DFT results

| Crystal | Symmetry | Functional | Result |
|---|---|---|---|
| GaAlSSe2 | No. 9 | PET-OMAD-S (machine-learned potential) | bulk modulus 30 GPa |
| Ti-W compound Ti3W | No. 63 | HSE06 hybrid DFT | density of states within about 0.4 eV of the Fermi level 1.018 states/eV per atom |